DFT results

## short-circuited Mo(110)/Pca2_1-Hf0.5Zr0.5O2(001)/Mo(110) heterostructure, 8 cation planes thick, ordered alloy, bcc Mo strained to fit the film, abrupt single-domain model, polarization counted from cubic fluorite, with Ti in place of all the outermost cations at its top interface, polarized away from the top interface
RPBE on r2SCAN+rVV10 geometries results
remark: the same calculation in HSE06 missed its lab check
electron SBH at the interface on the tail side of the polarization vector: 1.15 eV
Φ_n (P pointing toward the interface): 1.34 eV
φ_Bp at the interface where P points from the electrode into the film: 3.01 eV
hole injection barrier at the electrode to which the polarization points: 2.82 eV

## shorted metal/GaN/metal structure ((0001)-oriented wurtzite film, Co(0001) electrodes), 8 cation planes thick, hcp Co strained to fit the film, abrupt single-domain model
PBEsol with a finer k-mesh on r2SCAN+rVV10 geometries results
remark: the same calculation in HSE06 missed its lab check; an electrode reconstructed; in GaN, electron barriers came out too high and hole barriers too low
electron SBH at the interface on the tail side of the polarization vector: 0.57 eV
Φ_n (P pointing toward the interface): 1.01 eV
φ_Bp at the interface where P points from the electrode into the film: 1.33 eV
hole injection barrier at the electrode to which the polarization points: 0.89 eV

## short-circuited HfN(111)/GaN(0001)/HfN(111) capacitor with a wurtzite film and Hf-terminated electrodes, film with 8 cation planes, rocksalt HfN coherently strained to it, no domain walls
RPBE on r2SCAN+rVV10 geometries results
remark: the same calculation in HSE06 missed its lab check; an interface reacted; a band edge is near the Fermi level in r2SCAN+rVV10, so carriers may spill into the film; in GaN, electron barriers came out too high and hole barriers too low
electron SBH at the interface on the tail side of the polarization vector: 1.08 eV
Φ_n (P pointing toward the interface): -0.06 eV
φ_Bp at the interface where P points from the electrode into the film: 0.96 eV
hole injection barrier at the electrode to which the polarization points: 2.10 eV

## CoAl(001)/BaTiO3(001)/CoAl(001) capacitor (P4mm film, Co-terminated electrodes) under short-circuit boundary conditions, 16 cation planes thick, ending in TiO2 below and BaO above, CsCl-type CoAl strained to fit the film, abrupt single-domain model, polarized away from the top interface
RPBE on r2SCAN+rVV10 geometries results
remark: the same calculation in HSE06 missed its lab check; sensitive to spin; carriers spilled into the film in r2SCAN+rVV10, so barriers and fields reflect a pinned band edge, not the interface
electron SBH at the interface on the tail side of the polarization vector: 0.43 eV
Φ_n (P pointing toward the interface): -0.15 eV
φ_Bp at the interface where P points from the electrode into the film: 1.47 eV
hole injection barrier at the electrode to which the polarization points: 2.04 eV

## (001)-oriented polar orthorhombic Hf0.5Zr0.5O2 (space group Pca2_1) between short-circuited vanadium-terminated VN(111) electrodes, single-domain ordered-alloy slab with 8 cation planes, rock-salt-structured VN strained to match it, abrupt contacts, P = 0 for cubic fluorite
RPBE on r2SCAN+rVV10 geometries results
remark: the same calculation in HSE06 missed its lab check
electron SBH at the interface on the tail side of the polarization vector: 1.10 eV
Φ_n (P pointing toward the interface): 1.42 eV
φ_Bp at the interface where P points from the electrode into the film: 3.06 eV
hole injection barrier at the electrode to which the polarization points: 2.74 eV

## short-circuited Al(111)/Pca2_1-Hf0.5Zr0.5O2(001)/Al(111) heterostructure, t_FE = 8 cation layers, ordered alloy, Al (FCC) strained to match the FE, single domain, abrupt metal/FE interfaces, P = 0 for cubic fluorite
PBEsol on r2SCAN+rVV10 geometries results
remark: the same calculation in HSE06 missed its lab check; the electrode is strained by up to 6.9%
electron SBH at the interface on the tail side of the polarization vector: 1.24 eV
Φ_n (P pointing toward the interface): 1.26 eV
φ_Bp at the interface where P points from the electrode into the film: 2.77 eV
hole injection barrier at the electrode to which the polarization points: 2.76 eV

## a shorted capacitor of polar (Pca21) Hf0.5Zr0.5O2 (001) between Ta(001) electrodes, 8 cation planes thick, ordered alloy, bcc Ta strained to fit the film, abrupt single-domain model, polarization counted from cubic fluorite
HSE06 band edges on the r2SCAN+rVV10 line-up results
remark: this method missed its lab check
electron SBH at the interface on the tail side of the polarization vector: 1.79 eV
Φ_n (P pointing toward the interface): 1.44 eV
φ_Bp at the interface where P points from the electrode into the film: 3.96 eV
hole injection barrier at the electrode to which the polarization points: 4.31 eV

## t-BaTiO3(001) (space group P4mm) between TiN(001) electrodes in short circuit, 17 cation planes thick, ending in BaO, rock-salt TiN strained to fit the film, abrupt single-domain model
RPBE on r2SCAN+rVV10 geometries results
remark: the same calculation in HSE06 missed its lab check; the electrode is strained by up to 6.1%; carriers spilled into the film in r2SCAN+rVV10, so barriers and fields reflect a pinned band edge, not the interface
electron SBH at the interface on the tail side of the polarization vector: -0.47 eV
Φ_n (P pointing toward the interface): -0.01 eV
φ_Bp at the interface where P points from the electrode into the film: 2.39 eV
hole injection barrier at the electrode to which the polarization points: 1.92 eV

## short-circuited Ru(0001)/Pca2_1-Hf0.5Zr0.5O2(111)/Ru(0001) heterostructure, 6 cation planes thick, ordered alloy, hcp Ru strained to fit the film, abrupt single-domain model, polarization counted from cubic fluorite, with W in place of all the outermost cations and 1 O added for each outermost cation at its top interface, polarized toward the top interface
RPBE on r2SCAN+rVV10 geometries results
remark: the same calculation in HSE06 missed its lab check; the film became distorted at an interface
electron SBH at the interface on the tail side of the polarization vector: 1.59 eV
Φ_n (P pointing toward the interface): 1.25 eV
φ_Bp at the interface where P points from the electrode into the film: 2.62 eV
hole injection barrier at the electrode to which the polarization points: 2.96 eV

## RuAl(001)/PbTiO3(001)/RuAl(001) capacitor (P4mm film, Ru-terminated electrodes) under short-circuit boundary conditions, 17 cation-containing layers, PbO facing the electrodes, RuAl of CsCl type strained into registry with the film, atomically abrupt, monodomain
spin-polarized r2SCAN+rVV10 on geometries relaxed without spin results
remark: the same calculation in HSE06 missed its lab check; the electrode is strained by up to 8.0%
electron SBH at the interface on the tail side of the polarization vector: 0.39 eV
Φ_n (P pointing toward the interface): 0.61 eV
φ_Bp at the interface where P points from the electrode into the film: 1.67 eV
hole injection barrier at the electrode to which the polarization points: 1.45 eV

## a shorted capacitor of wurtzite Ga0.67Sc0.33N (0001) between Al(111) electrodes, 8 cation planes thick, ordered alloy with zigzag chains of the rarer cation, fcc Al strained to fit the film, single domain
LDA on r2SCAN+rVV10 geometries results
remark: the same calculation in HSE06 missed its lab check; an electrode reconstructed; an interface reacted
electron SBH at the interface on the tail side of the polarization vector: 1.01 eV
Φ_n (P pointing toward the interface): 1.22 eV
φ_Bp at the interface where P points from the electrode into the film: 2.08 eV
hole injection barrier at the electrode to which the polarization points: 1.87 eV

## short-circuited Al(111)/wurtzite ZnO(0001)/Al(111) capacitor, 8 cation planes thick, fcc Al strained to fit the film, single domain
r2SCAN+rVV10 results
remark: the same calculation in HSE06 missed its lab check; an electrode reconstructed; an interface reacted; sensitive to the k-mesh; carriers spilled into the film in r2SCAN+rVV10, so barriers and fields reflect a pinned band edge, not the interface
electron SBH at the interface on the tail side of the polarization vector: -0.64 eV
Φ_n (P pointing toward the interface): -0.51 eV
φ_Bp at the interface where P points from the electrode into the film: 1.82 eV
hole injection barrier at the electrode to which the polarization points: 1.70 eV